First-principles data

formula & space group & system & method & result \\
\hline
Be2PN3 & Cmc21 & temperature: 300 & r2SCAN & phonon thermal conductivity κph in the direction where it is highest, from the Boltzmann equation with r2SCAN at 300 K 134.28 W/m·K; isotopically pure average lattice thermal conductivity at 300 K (r2SCAN, BTE) 113.27 W/m·K; 4ph scattering rate Γ_4ph normalised by the total rate for heat-carrying modes at 300 K (BTE with r2SCAN force constants) 2.8 %; κ-weighted median phonon MFP (r2SCAN, BTE, 300 K) 132.7 nm; κ_lat along the a axis at 300 K from the phonon Boltzmann equation in r2SCAN 94.04 W/m·K; lattice thermal conductivity along the b axis at 300 K (BTE, r2SCAN) 110.88 W/m·K \\
cubic WFeGe & F-43m & temperature: 900, bands: hse06, carriers: holes, doping: 19 & phonons at Γ and the response to a field (r2SCAN) & static permittivity entered in the AMSET transport calculation 44.7; effective POP energy 47 meV \\
LiMg2SbP & P21 & (101) surface & r2SCAN+rVV10 & ionization energy 3.7 eV \\
Be2ZrGeN4 & I-42m & - & r2SCAN & magnetic moment 0.0 μB per atom \\
rhombohedral Ca2ScNbO6 & R3 & - & r2SCAN & optical permittivity ε_opt 4.40; wavenumber of the lowest optical phonon at the Γ point 160 cm^-1; maximum zone-center phonon frequency with LO-TO splitting 802 cm^-1; average frequency of the IR-active modes 234 cm^-1 \\
Al4Si3O12 & I-42d & compare: mixture & RPBE & V0 (RPBE) 9.87 Å³/atom; formation energy computed using the RPBE functional -2.661 eV/atom \\
orthorhombic TlIn3S3 & Pnnm & temperature: 300, bands: hse06, carriers: electrons, doping: 19 & strained cells' stresses (r2SCAN+rVV10) & P-wave modulus M as provided to AMSET 64 GPa \\
MgAs2O6 & P-31m & temperature: 300, grain: 20 & r2SCAN & lattice contribution to the c-axis thermal conductivity at 300 K from Boltzmann transport theory at the r2SCAN level 9.31 W/m·K \\
trigonal KGa3SnP4 & P3m1 & - & HSE06 & calculated direct band gap 1.64 eV \\
orthorhombic VNiB3 & Cmcm & - & r2SCAN & bulk modulus 287 GPa \\
B8 BeTe & - & - & r2SCAN & G 15 GPa; Young modulus 41 GPa \\
2H-MoSe2 & - & - & HSE06 with spin-orbit coupling where it matters, at 300 K & conduction-band DOS effective mass from HSE06 1.79 m_0 \\